DFT results

At the DFT-LDA level, orthorhombic Ge1 Si1 Ti3 (space group Cmcm, No. 63) shows a N(E) within ~0.2 eV of EF of 0.771 states/eV per atom.

At the GGA-PBEsol level, tetragonal intermetallic ScZnBi (space group I4/mmm, No. 139) shows a N(E) within ~0.2 eV of EF of 0.760 states/eV per atom.

According to HSE, rhombohedral niobium molybdenum tin germanide (Nb3Mo3SnGe) (space group R3, No. 146) has a N(E) within ~0.2 eV of EF of 0.289 states/eV per atom, a Voigt–Reuss–Hill shear modulus of 113.5 GPa, a VRH-averaged elastic modulus E of 290.7 GPa, an elastic stiffness constant C11 of 367.5 GPa, an elastic stiffness constant C12 of 141.5 GPa and an elastic stiffness constant C13 of 154.0 GPa.

At the r²SCAN level, LaRuPbSi (space group P21/m) (+1% uniaxial strain along [010]) shows a N(E) within ~0.2 eV of EF of 0.378 states/eV per atom, an energy relative to the unstrained structure of 0.813 meV atom⁻¹ and an applied uniaxial stress (σ > 0 for tension) of 1.216 GPa.

According to GGA-PBEsol, CoPtNi (space group P3m1) has a N(E) within ~0.2 eV of EF of 1.172 states/eV per atom, an average band velocity magnitude at EF of 3.262 10⁵ m/s, a near-EF spin polarization of -70.47 % and a maximum site-projected spin moment of 1.819 Bohr magnetons.

According to HSE, rhombohedral intermetallic Sc4Ag2ZnAl (space group R-3m, No. 166) has a N(E) within ~0.2 eV of EF of 0.526 states/eV per atom, a ν (Hill average) of 0.308, a polycrystalline longitudinal sound velocity of 5.051 km/s, a polycrystalline transverse sound velocity of 2.663 km/s and an elastic-constant Debye temperature TD of 327.3 K.

According to optB88-vdW, rhombohedral intermetallic Ta7W (space group R-3m, No. 166) has a N(E) within ~0.2 eV of EF of 1.171 states/eV per atom.

At the OFR2 level, tetragonal intermetallic Pt5Zn (space group P4/mmm, No. 123) shows a N(E) within ~0.2 eV of EF of 1.239 states/eV per atom.

According to HISS, orthorhombic intermetallic Ti5VRhNi (space group Pmm2, No. 25) has a N(E) within ~0.2 eV of EF of 0.684 states/eV per atom.

At the r²SCAN level, orthorhombic intermetallic TaMnIrNi (space group Pmmm, No. 47) shows a N(E) within ~0.2 eV of EF of 0.502 states/eV per atom, an average band velocity magnitude at EF of 4.152 10⁵ m/s, a near-EF spin polarization of -75.22 % and a maximum site-projected spin moment of 3.172 Bohr magnetons.

According to HLE17, tetragonal cesium magnesium lead phosphide (Cs2MgPbP2) (space group P-4m2, No. 115) has a N(E) within ~0.2 eV of EF of 0.196 states/eV per atom.

At the r2SCAN+rVV10 level, tetragonal C1 Cr2 La2 Si2 (space group I4/mmm, No. 139) (at 4 GPa) shows a N(E) within ~0.2 eV of EF of 0.758 states/eV per atom.

At the rVV10 level, 1T-niobium diselenide shows a N(E) within ~0.2 eV of EF of 0.643 states/eV per atom and an average band velocity magnitude at EF of 4.314 10⁵ m/s.

At the r²SCAN level, trigonal lanthanum platinum indium oxide (LaPtInO6) (space group P312, No. 149) (on the lattice of LaPtAlO6) shows a N(E) within ~0.2 eV of EF of 0.830 states/eV per atom.

At the r²SCAN level, AgInSn (space group F-43m) shows a N(E) within ~0.2 eV of EF of 0.338 states/eV per atom, an average band velocity magnitude at EF of 9.460 10⁵ m/s, an elastic stiffness constant C11 of 52.24 GPa, an elastic stiffness constant C12 of 54.17 GPa and an elastic stiffness constant C44 of -1.99 GPa.

At the r²SCAN level, Zr3SnSi (space group Cmmm) shows a N(E) within ~0.2 eV of EF of 0.774 states/eV per atom.

At the DFT-LDA level, hexagonal palladium silicide (Pd2Si) (space group P63/mmc, No. 194) (at 10 GPa) shows a N(E) within ~0.2 eV of EF of 0.429 states/eV per atom.

At the DFT-LDA level, tetragonal rubidium scandium bismuth sulfide (Rb2Sc2Bi2S) (space group I4/mmm, No. 139) shows a N(E) within ~0.2 eV of EF of 0.271 states/eV per atom.

At the GGA-PBEsol level, tetragonal intermetallic Mn3Fe3Co2Ni2 (space group P4mm, No. 99) (-2.25% biaxial strain in the (001) plane) (remark: doubtful) shows a N(E) within ~0.2 eV of EF of 1.380 states/eV per atom, a near-EF spin polarization of 9.93 %, a maximum site-projected spin moment of 2.142 Bohr magnetons, an energy relative to the unstrained structure of 9.387 meV atom⁻¹ and an average in-plane normal stress (+ tensile, − compressive) of -7.230 GPa.

According to BEEF-vdW, tetragonal calcium platinum nickel phosphide (Ca2PtNi3P4) (space group P-4m2, No. 115) has a N(E) within ~0.2 eV of EF of 0.527 states/eV per atom.

At the DFT-LDA level, orthorhombic intermetallic Zr2NiRu (space group Pmc21, No. 26) shows a N(E) within ~0.2 eV of EF of 0.586 states/eV per atom.

According to GGA-PBEsol, cubic cobalt aluminum germanide (Co2AlGe) (space group Fm-3m, No. 225) has a N(E) within ~0.2 eV of EF of 0.389 states/eV per atom, an average band velocity magnitude at EF of 4.804 10⁵ m/s, a near-EF spin polarization of 34.53 %, a Voigt–Reuss–Hill shear modulus of 89.60 GPa, a VRH-averaged elastic modulus E of 233.7 GPa and an elastic stiffness constant C11 of 287.0 GPa.

At the DFT-LDA level, orthorhombic intermetallic Ni2Ag6In (space group Immm, No. 71) shows a N(E) within ~0.2 eV of EF of 0.396 states/eV per atom.

According to AM05, tetragonal intermetallic BaSr2Ca3 (space group P4/mmm, No. 123) (+2% biaxial strain in the (100) plane) has a N(E) within ~0.2 eV of EF of 1.581 states/eV per atom.

According to r2SCAN+D3(BJ), monoclinic titanium platinum selenide (Ti2PtSe6) (space group C2/m, No. 12) (at 6 GPa) has a N(E) within ~0.2 eV of EF of 0.135 states/eV per atom.

According to MS-B86bl, cubic intermetallic MnNi2Li (space group Fm-3m, No. 225) (on the lattice of MnPd2Li) has a N(E) within ~0.2 eV of EF of 0.522 states/eV per atom, an average band velocity magnitude at EF of 5.328 10⁵ m/s, a near-EF spin polarization of -33.18 % and a maximum site-projected spin moment of 3.878 Bohr magnetons.

At the HSEsol level, orthorhombic ordered AuTe0.5S0.5 (space group Cmc21, No. 36) shows a N(E) within ~0.2 eV of EF of 0.191 states/eV per atom.

At the GGA-PBEsol level, monoclinic intermetallic BaCaRh4In2 (space group P2/m, No. 10) (+3.6% biaxial strain in the (001) plane) shows a N(E) within ~0.2 eV of EF of 0.762 states/eV per atom, an energy relative to the unstrained structure of 19.45 meV atom⁻¹ and an average in-plane normal stress (+ tensile, − compressive) of 3.571 GPa.

At the GGA-PBEsol level, V5AlC2 (space group P-6m2) shows a N(E) within ~0.2 eV of EF of 0.917 states/eV per atom.

According to r²SCAN, orthorhombic intermetallic Ta2WCo5 (space group Pmmm, No. 47) (at 12 GPa) has a N(E) within ~0.2 eV of EF of 0.811 states/eV per atom.

At the GAM level, tetragonal barium iron tantalate (Ba2FeTaO6) (space group P4/mmm, No. 123) (remark: not the ground state) shows a N(E) within ~0.2 eV of EF of 0.184 states/eV per atom, a near-EF spin polarization of -71.99 % and a maximum site-projected spin moment of 3.847 Bohr magnetons.

At the optB88-vdW level, orthorhombic tungsten aluminum oxide (WAlO4) (space group Cmmm, No. 65) (-0.75% biaxial strain in the (001) plane) shows a N(E) within ~0.2 eV of EF of 0.193 states/eV per atom.